Computed values

Formula & Space group & Functional & Remark & CaAu2SiS4–CaAg2SiS4 mixing energy (I222 endmembers as reference) [meV/atom] \\
\hline
Ca2AgAu3Si2S8 & #3 & GGA-PBEsol & doubtful: the cell and its end members may not have kept one structure & 7.540 \\